Simulation summary

* monoclinic Ga₃Mn₂Sc₄C₃ [C2/c]: r²SCAN electronic DOS at the Fermi energy 0.17 per eV per atom
* triclinic Er₂ZnS₂O₁₄Te₂ [P-1]: r²SCAN (remark: 4f levels left out) energy above the convex hull 0.0 meV/atom, ρ 5.59 g/cm3, formation energy E_f calculated with spin–orbit coupling (SOC) -2.083 eV atom⁻¹
* Mg2GaCrN4 [Pmn21]: r²SCAN ΔE_f -0.75 eV atom⁻¹
* TaCo2Pd [P4/mmm]: r²SCAN ΔE_f -0.14 eV atom⁻¹
* P2S3 [P21/c]: r²SCAN+rVV10 shifted to the HSE06 gap refractive index n along [010] at λ = 589 nm 2.44, a-axis refractive index at 589 nm 2.66, refractive index at 589 nm normal to the ab plane 2.87
* tetragonal AuPd₅As [P4/mmm]: r²SCAN unscreened plasma energy of the conduction electrons 4.07 eV, minimum Drude plasma frequency over polarization directions 3.86 eV, −Re(ε)/Im(ε) at a wavelength of 633 nm 0.26, solar absorptivity of the opaque material 38 %, daylight transmission at 10 nm thickness 27 %, hyperbolic bandwidth 0.00 eV
* Au12Zn3In [P4/mmm]: r²SCAN electronic DOS at the Fermi energy 0.29 per eV per atom
* RaCaMgP2 [Cmc21]: r²SCAN+rVV10 3p-projected electron count per P site in the occupied bands 5.0, normalized first moment of the occupied P 3p projected density of states about the VBM -1.54 eV